InGaZnO4 (amorphous, quench rate = 270 K/ps), O atom (bonded to 1 In and 2 Ga; to 1 In, 2 Ga and 1 Zn without the defect; 3.42 Å from the defect) at an O vacancy holding one H (charge +1; as H on metal; the missing O was bonded to 1 In, 1 Ga and 2 Zn; nearest metals Ga at 1.9 Å, In at 2.2 Å, Zn at 2.3 Å, Zn at 2.5 Å and Zn at 3.6 Å) by r2SCAN (remark: not checked against measurements; a learned potential made the glass; includes a lasting rearrangement of the glass; without the cell's charged background, about 0.2 eV higher per unit of positive charge; with the core hole its sign may differ) => initial-state O 1s binding-energy shift (relative to its element's mean in the defect-free film) -0.15 eV, initial-state O 1s binding-energy shift (relative to the same atom without the defect) -0.29 eV